DFT results

We ran binary-encounter-Bethe (BEB) theory on Hartree-Fock orbitals with an ωB97M-V threshold on gaseous InBr3(NCMe) (name: (acetonitrile)tribromoindium) (remark: not checked against measurements) and found that its maximum total ionisation cross section by electron impact is 21.7 Å² and its electron energy at the ionization cross section maximum is 66 eV.
We ran r2SCAN with semicore states on a Zn atom (bonded to 4 O at 1.94 to 2.06 Å) in amorphous In-Ga-Zn oxide (In:Ga:Zn = 1:1:4) (defect-free, quenched sample 3) (remark: such values missed their lab check; a learned potential made the glass) and found that its ⁶⁷Zn quadrupole coupling constant (C_Q) is 12.7 MHz.
When a Ti–O defect pair (Ti_Zr–Oᵢ) in monoclinic ZrO₂ (charge 0, C1 symmetry, local vibrational mode: the only one, mainly a stretch of O-O) is calculated with DFT (r2SCAN) (remark: its lab check passed, but had no case like this; the structure may be metastable in r2SCAN), the harmonic ¹⁶O → ¹⁸O isotope shift for the defect O atom is -25.2 1/cm and the change in harmonic vibrational wavenumber when one ¹⁶O located 1.47 Å from the defect's oxygen is replaced by ¹⁸O is -24.4 1/cm.
We ran PBEsol ΔSCF on r2SCAN geometries on a Hf atom (bonded to 5 O at 2.06 to 2.25 Å and 2 Pt at 2.72 to 3.27 Å; 2.5 Å into the monoclinic HfO2(010) from the electrode's outer plane) in a stack of monoclinic HfO2(010) between Pt(111) electrodes (remark: atoms' shifts narrowly missed their lab check; one small model of the interface; the shift's zero is unsure by a few tenths of an eV; the frozen core made Hf's shifts 21% too large in test molecules) and found that its Hf 4f core-level shift with respect to the mean binding energy 3–5.5 Å from the metal in m-HfO₂(010) is -0.13 eV, its initial-state component of the Hf 4f binding-energy shift, referenced to the average peak position in m-HfO₂(010) between 3 and 5.5 Å from the metal is 0.46 eV and its contribution of final-state effects to the hafnium 4f core-level shift, measured from the mean line of atoms lying 3 to 5.5 Å from the metal in monoclinic HfO₂(010) is -0.59 eV.